Calculated properties

| Formula | Space group | System | Theory | Result | experiment |
|---|---|---|---|---|---|
| Cr3Si-type SiTa3 | - | - | BLYP | formation energy -0.10 eV/atom | SiTa3 (P42/n): formation enthalpy -36.9 kcal/mol (298 K) |
| L11 NiCu | R-3m | -3.6% biaxial strain in the (0001) plane | MACE-MPA-0 (machine-learned potential) | volume 10.8 Å³/atom | - |